Calculated properties

When orthorhombic BAlAsSb (space group No. 25) is calculated with DFT (PBEsol), the density of states at the Fermi level is 0.053 states/eV per atom, the shear modulus (Hill average) is 47.54 GPa and the Young's modulus (Hill average) is 119.2 GPa.
We ran DFT (PBEsol) on hexagonal Mg6BSi2 (space group No. 189) (on the lattice of Ti6BSi2) and found that its density of states at the Fermi level is 0.262 states/eV per atom.
When hexagonal Gd2Au2GaP (space group No. 187) is calculated with DFT (PBEsol), the density of states at the Fermi level is 0.610 states/eV per atom and the largest spin moment on one atom is 6.973 μB.
We ran DFT (PBEsol) on monoclinic HgPb2Sn (space group No. 8) and found that its density of states at the Fermi level is 0.496 states/eV per atom and its mean Fermi velocity is 10.36 10⁵ m/s.
We ran WC on cubic NiCu (space group No. 221) and found that its density of states at the Fermi level is 1.504 states/eV per atom, its mean Fermi velocity is 1.850 10⁵ m/s, its spin polarisation near the Fermi level is -61.73 %, its largest spin moment on one atom is 0.139 μB and its energy relative to the CuPt type structure is 70.26 meV/atom.
We ran DFT (PBEsol) on rhombohedral TaZrSi2 (space group No. 166) (+2% biaxial strain in the (0001) plane, other dimensions held) and found that its density of states at the Fermi level is 0.609 states/eV per atom, its energy relative to the unstrained cell is 12.90 meV/atom and its mean in-plane stress, positive in tension is 5.618 GPa.
When monoclinic ordered NiGe0.5Si0.5 (space group No. 11) (at 6 GPa) is calculated with RPBE, the density of states at the Fermi level is 0.250 states/eV per atom.
We ran DFT (PBE) on 4H-Au and found that its density of states at the Fermi level is 0.292 states/eV per atom.